DFT results

## monoclinic C$_6$H$_{12}$ (#14), under an applied pressure of 2 GPa
r²SCAN+D3(BJ) results
effective mass of electrons: 1.35 m₀

## orthorhombic C$_2$GeSi$_3$ (#36), uniaxially strained by -0.5% along [100]
DFT-PBEsol results
reciprocal of the direction-averaged inverse hole effective mass: 0.565 m₀
strain energy: 0.378 meV/atom
applied uniaxial stress (σ > 0 for tension): -1.515 GPa

## Cd4HgZnTe6 (P3m1), +1% uniaxial strain along [0001]
DFT-HSE06 results
volume: 34 Å3/atom

## trigonal Co$_2$Nb$_3$NiSi$_3$ (#156)
TM results
DOS near E$_F$ (about ±0.2 eV): 0.436 states/eV per atom

## hexagonal Ga$_2$Mg$_2$O$_5$ (#194)
HSE06+BSE results
median ħω of optical transitions: 8.444 eV

## monoclinic In$_2$O$_7$Ti$_2$ (#12), (001) biaxial strain, ε = +1%
DFT-PBEsol results
volume: 14 Å3/atom

## hexagonal O$_2$Si (#182)
BLYP results
reciprocal of the direction-averaged inverse hole effective mass: 1.775 m₀

## orthorhombic Cu$_3$InPbS$_4$ (#40)
PET-OMat-S (machine-learned potential) results
formation energy per atom: -0.3 eV per atom